LiAlSi₂N₄ in Cmc2₁
functional: r2SCAN
net spin moment: 0.00 μB/atom

Tb2GeTe in R-3m
functional: PBEsol, at 300 K with vibrations
atomic volume at 300 K with phonon contributions (PBEsol): 26.90 Å3/atom

Sc₂SnI₂ in R-3m
functional: r2SCAN+rVV10
volume per atom: 30.6 Å3/atom

Li₃Ca₂MgAs₃ in R3m
functional: HSE06
calculated smallest direct band-gap energy E_g,dir: 2.43 eV

BaIn₂Ga₂ in I4/mmm
functional: PBEsol
net spin moment: 0.00 μB/atom

Mn₃CuAu in I4mm
functional: r2SCAN
largest site-resolved magnetic moment: 3.97 Bohr magnetons
net magnetization: 0.00 T
abs(P(E_F)): 0.0 %
min(E_non-FM) − E_FM: -253 meV per magnetic atom

LuSe₂S in Cmcm, wavelength: 633, thickness: 10
functional: r2SCAN, from the optical spectrum
Drude plasma energy ħω_p: 7.28 eV

Lu₃SCl₇ in P3m1
functional: HSE06+D3
volume per atom: 26.9 Å3/atom

α-palladium(II) chloride
functional: phonons at Γ and the response to a field (r2SCAN+rVV10)
relative permittivity ε_r (static, AMSET input): 5.7
effective polar optical phonon energy: 21 meV

rubidium auride (RbAu) in I4₁/amd
functional: r2SCAN
formation energy from the elements: -0.31 eV per atom

YSc₃Cu₂ in P4/mmm
functional: r2SCAN
formation energy from the elements: -0.13 eV per atom

wurtzite lithium iodide
functional: r2SCAN
hydrostatic piezoelectric charge coefficient: 0.5 pC/N
minimum principal converse piezoelectric coefficient d with the field along the polar axis: -6.4 pC/N
highest piezoelectric charge constant in shear: 17.7 pC/N
maximum thickness-shear electromechanical coupling coefficient k²: 4.6 %

K₄Hg₃Sn₃F₁₈ in P-3
functional: r2SCAN+rVV10
calculated density: 5.19 g/cm^3
cohesion energy: 3.75 eV per atom

SrCaSi₂P₄ in I-4
functional: r2SCAN+rVV10
calculated density: 2.90 g/cm^3
energy relative to competing phases: 32 meV/atom
cohesion energy: 4.31 eV per atom

SrPd₂Si₂ in I4/mmm
functional: PBE
calculated density: 6.29 g/cm^3
energy relative to competing phases: -53 meV/atom
cohesion energy: 4.37 eV per atom
Fermi-level density of states: 0.59 per eV per atom

Eu2CuCoO6 in C2/m
functional: r2SCAN+U
net spin moment: 1.40 μB/atom